[WC] LaYAgZn (P4mm): calculated band gap = 0.00 eV
[HSE06] SrTa2O6 (C2/m), (010) surface, 3.9 Å film: calculated band gap = 4.99 eV [measured: bulk SrTa2O6 (phase not stated): band gap 4.4 eV (powder)]
[HSE06] Sr3MgIn2, (110) film, about 9 Å thick: calculated band gap = 0.00 eV
[PBEsol] CuGa₂AsTe₂, slab cut parallel to the (100) plane, ~10 Å thick, indexed on the ordered crystal's axes, outermost As replaced by Bi: calculated band gap = 0.00 eV
[HISS+SOC] tetragonal Ta₃Mn(110) surface (P4/mmm, tetragonal), film 6.6 angstroms in thickness: calculated band gap = 0.00 eV
[PBEsol] anti-rutile Ti₂N(110) surface, film 10.4 angstroms in thickness: calculated band gap = 0.00 eV
[PBEsol] tetragonal NbAsO₅ (P4/n, tetragonal): calculated band gap = 3.07 eV
[HSE03] hexagonal Fe₃As(0001) surface (P6₃/mmc, hexagonal), film 8.4 angstroms in thickness: calculated band gap = 0.00 eV
[PBEsol] orthorhombic MgCd₂Zn₂S₅(100) surface (Imm2, orthorhombic), film 7.9 angstroms in thickness: calculated band gap = 1.99 eV
[HSE06] orthorhombic La₃Si₂CO₉F₃ (Amm2, orthorhombic): calculated band gap = 4.73 eV
[r2SCAN] tetragonal V₈Ir(110) surface (I4/mmm, tetragonal), film 18.8 angstroms in thickness: calculated band gap = 0.00 eV
[HISS] LaPt2Ge (Pnma), (100) surface, 7.6 Å film: calculated band gap = 0.00 eV
[r²SCAN+rVV10] tetragonal MoNiCu₂(110) surface (P4mm, tetragonal), film 5.5 angstroms in thickness: calculated band gap = 0.00 eV
[PBEsol+DMFT] tetragonal Ru₂NiGa₃ (P4/mmm, tetragonal): calculated band gap = 0.00 eV
[r2SCAN] BaRhPdSb2, (100) film, about 9 Å thick (on the ordered crystal's own axes), with Ni for the outermost Rh: calculated band gap = 0.00 eV
[HSE06] tetragonal Ta₃Al₂(101) surface (P4/mbm, tetragonal), film 10.8 angstroms in thickness: calculated band gap = 0.00 eV